Calculated properties

Within HSE06 hybrid DFT, a (010) film of Tl2Se5 (about 12 Å thick, with S for the outermost Se) is found to have an ionization energy of 5.14 eV.